formula, symmetry, system, measured, theory, remark, result
RhTi2, I4/mmm, -3% uniaxial strain along [001], "unstrained RhTi2 (phase not stated): band gap 0 eV (a metal, no gap)", HSE06, -, calculated band gap 0.0 eV
FrAgCu2S2, C2/m, C2/m order with 33% unlike pairs, -, mBEEF, doubtful: it includes the strain energy of another functional's geometry, energy relative to the C2/m order with 67% unlike pairs 6.679 meV/atom
C4H3F2N, Pbca, -, -, vdW-DF3-opt1, -, hole mass (harmonic mean over directions) 2.576 m_e
CdSbO2F, P21/m, -, -, HSE06+BSE, -, refractive index at 589 nm with excitons 2.188
Ag10Te4SeS, C2, at 6 GPa, -, r2SCAN, -, density of states within about 0.4 eV of the Fermi level 0.358 states/eV per atom
NiPdRb2H6, P-3m1, -, -, r2SCAN, -, elastic constant C33 155.9 GPa; elastic constant C44 5.57 GPa; Poisson's ratio (Hill average) 0.292; longitudinal speed of sound in a polycrystal 3.504 km/s; transverse speed of sound in a polycrystal 1.899 km/s; elastic Debye temperature 255.8 K
MoHfSnS6, P3m1, at 4 GPa, -, r²SCAN+rVV10, -, volume 19 Å³/atom
TaHfSe4, P-3m1, +1% biaxial strain in the (0001) plane, -, r2SCAN, -, density of states within about 0.2 eV of the Fermi level 0.399 states/eV per atom